Calculated properties

tetragonal Sr$_2$Pd$_4$SnGe$_3$ (P-4m2) was studied in DFT-r2SCAN, where its width of the hyperbolic region equals 0.00 eV and its absorptive part ε$_2$ of the interband dielectric function averaged from 800 to 2500 nm equals 38.
monoclinic La$_2$ZnVO$_6$ (P2$_1$/c) was studied in r2SCAN+U shifted to the HSE06 gap, where its long-wavelength index of refraction equals 2.17, its electronic contribution to the dielectric constant equals 4.73, its RI at 589 nm equals 2.23, its optical anisotropy Δn in the long-wavelength limit equals 0.090, its Δn at 589 nm equals 0.104 and its Abbe's number equals 27.
Within DFT-r2SCAN, tetragonal Ra$_2$ScO$_3$Cl (P4/nmm) is found to have an enthalpy of formation of -3.19 eV atom⁻¹.
Within DFT-r2SCAN, orthorhombic Rb$_3$LiSi$_4$ (Pnma) is found to have an occupation n_4p per Rb atom of 6.0, a VBM-referenced center of mass of the occupied Rb 4p partial DOS of -12.02 eV, an occupation n_3p per Si atom of 3.1 and a VBM-referenced center of mass of the occupied Si 3p partial DOS of -1.80 eV.